{"formula": "Zn3BeSi2O8", "sg": "R3, No. 146", "case": "(01-12) surface", "xc": "r2SCAN", "γ_surf [J/m^2]": 1.1}
{"formula": "LiAl2AsS2", "sg": "I-4m2, No. 119", "case": "(0 0 1) surface", "xc": "r2SCAN", "remark": "may be polar", "γ_surf [J/m^2]": 1.3}